Simulation summary

gaseous Zr(NHtBu)(OMe)3⁻, doublet, anion of: (tert-butylamido)trimethoxozirconium by ωB97X-D3(BJ) (remark: the ion is at best metastable) => Hirshfeld charge q(Zr) 0.46 e, Hirshfeld partial charge on the NHC(CH3)3 group -0.35 e, lowest Hirshfeld charge on a single methoxo ligand -0.39 e, maximum Hirshfeld charge among the OMe ligands -0.36 e, Hirshfeld spin population on the Zr atom 0.78, Hirshfeld spin density on the tert-butylamido group 0.04